Simulation summary

We ran r²SCAN+rVV10 on MeNH2 adsorbed on α-cristobalite SiO2(101) with 4.9 single silanols per nm² (intact molecule, surface coverage 0.61 nm^-2) and found that its shortest O-H···N hydrogen bond length, from surface H to acceptor N is 1.52 Å, its largest adsorption-induced change in C-N bond length is 0.012 Å, its largest adsorption-induced change in C-H bond length is -0.009 Å and its largest adsorption-induced change in N-H bond length is 0.006 Å.